{"compound": "intermetallic CaZrRh2", "space_group": "P4/mmm, No. 123", "method": "r²SCAN", "remark": "metallic, and in good metals electrons carry most of the heat", "bulk over shear modulus": 2.57, "longitudinal sound speed [km/s]": 4.70, "transverse sound speed [km/s]": 2.38, "mean sound speed [km/s]": 2.67, "Debye temperature [K]": 298, "minimum lattice thermal conductivity [W/(m K)]": 0.74}
{"compound": "RbAcSiO4", "space_group": "P2_1/m, No. 11", "method": "HSE06", "calculated band gap [eV]": 5.8}